{"compound": "Fr2PdH6", "space_group": "Fm-3m, No. 225", "system": "neutral H vacancy, 36-site supercell", "method": "MS0", "remark": "doubtful: differences from other cells or methods may come from unequal k-meshes, smearings or other settings", "max. atomic spin moment ms [Bohr magnetons]": 0.346}
{"compound": "TaPbSeS", "space_group": "C2/m", "method": "DFT-PBEsol", "formation energy per atom [eV per atom]": -0.82}
{"compound": "Ge2N2O", "space_group": "Cm, No. 8", "system": "Cd substitutional on Ge, 1 out of 12", "method": "DFT-PBEsol", "cell spin magnetic moment [Bohr magnetons]": 2, "max. atomic spin moment ms [Bohr magnetons]": 0.410}
{"compound": "ordered CdS0.2Se0.4Te0.4", "space_group": "Cm, No. 8", "system": "(010) slab, film thickness 4.4 Å", "method": "DFT-PBEsol", "VBM depth below vacuum [eV]": 5.60}